According to r²SCAN, Ba2Pd6CuSi (space group C2/m) has a barium 5p occupation number per atom of 6.0, an occupied Ba 5p band centre relative to EF of -13.27 eV, a palladium 4d occupation number per atom of 9.5, an occupied Pd 4d band centre relative to EF of -2.70 eV, a copper 3d occupation number per atom of 9.8 and an occupied Cu 3d band centre relative to EF of -2.35 eV.
At the r²SCAN level, Ga₃Co₂Sc (space group P6/mmm) shows a scandium 3d occupation number per atom of 1.8, an occupied Sc 3d band centre relative to EF of -1.80 eV, a cobalt 3d occupation number per atom of 7.9, an occupied Co 3d band centre relative to EF of -1.79 eV, a gallium 4s occupation number per atom of 1.0 and an occupied Ga 4s band centre relative to EF of -7.35 eV.